{"formula": "SiH4(a) → SiH3(a) + H(a) on Si-terminated t-MoSi2(112) predosed to a coverage of 4.8 Cl atoms/nm²", "case": "supercell area of 1.24 nm²", "xc": "harmonic transition-state theory on rev-vdW-DF2", "remark": "this method missed its lab check on clean surfaces' barriers; the surface itself rearranges; the layer rearranges into a higher form than its reference, and a lower one may exist; the saddle has no imaginary mode on a rigid slab", "log10 of the backward rate constant in site⁻¹ s⁻¹ at 300 °C and unit coverages": 6.7}
{"formula": "formation of SiClI* and an adsorbed iodine atom from SiClI2* on silicon-terminated C49-type TiSi2(021) (Miller indices for a < c < b)", "xc": "harmonic transition-state theory on optB88-vdW//rev-vdW-DF2", "remark": "the same calculation in rev-vdW-DF2 missed its lab check on barriers; the surface itself rearranges; further bonds break past the saddle", "log10 of the backward rate constant in site⁻¹ s⁻¹ at 300 °C and unit coverages": 6.2}
{"formula": "adsorbed SiH2Cl2 → adsorbed SiHCl2 + adsorbed H on Ni/Si-terminated NiSi(111) bearing 0.6 iPr-dad ligands per nm²", "case": "1.54 nm² cell, iPr-dad: 1,4-diisopropyl-1,4-diazabutadiene", "xc": "harmonic transition-state theory on RPBE//rev-vdW-DF2", "log10 of the backward rate constant in site⁻¹ s⁻¹ at 300 °C and unit coverages": -1.7, "log₁₀ of the reaction probability per gas-surface collision at 300 °C, without blocking by the layer": -9.6}
{"formula": "bond-breaking step HCOOH* → CHOH* + oxygen adatom on molybdenum (321) with a preadsorbed N(CH3)2 density of 3.6 nm⁻²", "case": "supercell area of 1.11 nm²", "xc": "harmonic transition-state theory on rev-vdW-DF2", "remark": "this method missed its lab check on clean surfaces' barriers; an adsorbed state may be short-lived", "log10 of the backward rate constant in site⁻¹ s⁻¹ at 300 °C and unit coverages": -0.1}
{"formula": "dissociative step H2* → 2 H* on the Rh(111) slab precovered to 2.5 Me-amd nm⁻²", "case": "1.57 nm² cell, Me-amd: N,N'-dimethylacetamidinate", "xc": "harmonic transition-state theory on r2SCAN+rVV10//rev-vdW-DF2", "remark": "the same calculation in rev-vdW-DF2 missed its lab check on clean surfaces' barriers; the slab's lower magnetic state isn't used", "log10 of the backward rate constant in site⁻¹ s⁻¹ at 300 °C and unit coverages": 7.1, "log₁₀ of the reaction probability per gas-surface collision at 300 °C, without blocking by the layer": 0.0}
{"formula": "surface reaction SiH2Cl2* → SiH2Cl* + Cl* over CoSi(100) (Co/Si termination) at an iPr-amd coverage of 1.3 per nm²", "case": "1.56 nm² cell, iPr-amd: N,N'-diisopropylacetamidinate", "xc": "harmonic transition-state theory on rev-vdW-DF2", "remark": "this method missed its lab check on clean surfaces' barriers; the barrier may be too high, as the path starts above the reactants' lowest state", "log10 of the backward rate constant in site⁻¹ s⁻¹ at 300 °C and unit coverages": 4.0, "log₁₀ of the reaction probability per gas-surface collision at 300 °C, without blocking by the layer": 0.0}
{"formula": "CH3CH2I* → C2H5* + I* on Ru(0001) with 2.9 trimethylenemethane units per nm² preadsorbed", "case": "1.02 nm² cell, tmm: trimethylenemethane", "xc": "harmonic transition-state theory on RPBE//rev-vdW-DF2", "log10 of the backward rate constant in site⁻¹ s⁻¹ at 300 °C and unit coverages": -4.9, "log₁₀ of the reaction probability per gas-surface collision at 300 °C, without blocking by the layer": -26.8}
{"formula": "surface reaction Si3H8* → SiH3SiHSiH3* + H* on silicon-terminated NbSi2(10-12) precovered with 7.8 CH3O/nm²", "case": "supercell area of 1.53 nm²", "xc": "harmonic transition-state theory on r2SCAN+rVV10//rev-vdW-DF2", "remark": "the same calculation in rev-vdW-DF2 missed its lab check on clean surfaces' barriers; the surface itself rearranges; the layer rearranges into a higher form than its reference, and a lower one may exist; the barrier may be too low, as DFT didn't follow the whole path", "log10 of the backward rate constant in site⁻¹ s⁻¹ at 300 °C and unit coverages": 3.0}